DFT results

compound	symmetry	functional	ω_p (E ∥ a) [eV]	plasma energy along the b direction [eV]	plasma frequency for light polarized along c [eV]	highest Drude plasma frequency along any direction [eV]
BaPd2Al	No. 59	r²SCAN+rVV10	5.16	4.51	1.95	5.16
K3Ag2	No. 15	r²SCAN+rVV10	2.67	2.34	2.38	2.72
Bi3Sb2Te2	No. 12	r²SCAN+rVV10	3.24	2.40	4.21	4.77
Ni2CoSe4	No. 8	r²SCAN+rVV10	3.03	3.26	2.75	3.26
Pd5InSe	No. 123	r²SCAN+rVV10	3.30	3.30	3.63	3.63
In2Sn3Bi2	No. 58	r²SCAN+rVV10	4.03	4.77	6.39	6.39
Bi3Se2S2	C2/m	r²SCAN+rVV10	1.99	4.47	1.48	4.47
rock-salt hafnium(IV) carbide	-	r²SCAN+rVV10	3.75	3.75	3.75	3.75
HgGeS	No. 59	r²SCAN+rVV10	1.33	1.07	0.98	1.33
SrRh4Sb2	No. 140	r²SCAN+rVV10	2.13	2.13	2.58	2.58
NiAs-type scandium monotelluride	-	r²SCAN+rVV10	2.76	2.76	3.96	3.96
Sc5Sb4Te	No. 71	r²SCAN+rVV10	3.01	3.27	2.79	3.27